{"compound": "HfZr2Al4C6", "space_group": "R-3m", "method": "r2SCAN", "remark": "metallic, and in good metals electrons carry most of the heat", "B/G": 1.38, "speed of sound (longitudinal) [km/s]": 8.32, "sound velocity vT (shear mode) [km/s]": 5.05, "mean acoustic wave velocity [km/s]": 5.58, "Debye temperature [K]": 724, "minimum lattice contribution to the thermal conductivity [W/m·K]": 1.9}
{"compound": "LiBaMnH6", "space_group": "P-6m2", "method": "HSE06", "calculated band-gap energy [eV]": 0.00}
{"compound": "YB3O6", "space_group": "Ibam", "method": "r2SCAN", "dE_g/dP [meV/GPa]": 39.9, "calculated band-gap deformation potential dE_g/d ln V [eV]": -5.95, "calculated slope of the minimum direct gap vs. ln(V/V0) [eV]": -6.54, "bulk modulus B [GPa]": 149}
{"compound": "Na3Pa2ZrSe6", "space_group": "C2/m", "method": "HSE06", "calculated band-gap energy [eV]": 0.00}
{"compound": "SrAu2ZnSn", "space_group": "I-4m2", "method": "r2SCAN", "DOS at the Fermi level (SOC included) [per eV per atom]": 0.48}
{"compound": "Li3Ta3TeO12", "space_group": "P1", "method": "r2SCAN", "minimum tantalum–oxygen bond distance d_min [Å]": 1.89, "minimum tellurium–oxygen bond distance d_min [Å]": 1.90, "minimum lithium–oxygen bond distance d_min [Å]": 1.99}
{"compound": "Fr4HgAs2", "space_group": "R-3m", "method": "r²SCAN+rVV10", "volume per atom [Å3/atom]": 48.2}
{"compound": "Zn2Al5", "space_group": "C2/c", "method": "r2SCAN", "plasma frequency [eV]": 9.40, "square root of the mean-square Fermi velocity [×10⁵ m/s]": 12.4, "ρλ [×10⁻¹⁶ Ω m²]": 7.40, "smallest principal plasma frequency [eV]": 9.06, "maximum plasma energy ħω_p [eV]": 9.77, "electrical resistivity times electron mean free path (ρ·λ) for transport along the best axis [×10⁻¹⁶ Ω m²]": 7.07}
{"compound": "AsTe2", "space_group": "P-3m1", "method": "r²SCAN+rVV10", "minimum arsenic–tellurium bond distance d_min [Å]": 2.93}
{"compound": "BaYMnS4", "space_group": "P-1", "method": "r2SCAN", "zz component of the Mn electric-field-gradient tensor in its principal axis system [×10²¹ V/m²]": 8.31, "ηQ(Mn)": 0.48, "modulus of the manganese nuclear quadrupole coupling e²Qq/h [MHz]": 66.3, "highest NQR transition frequency for Mn [MHz]": 19.1}
{"compound": "MnWO4", "space_group": "C2/c", "method": "r²SCAN+U+rVV10", "size of the spin moment per manganese atom with spin-orbit interaction included [Bohr magnetons]": 4.19}
{"compound": "Rb7Au3O2", "space_group": "I4/mmm", "method": "r2SCAN", "enthalpy of formation [eV/atom]": -0.68}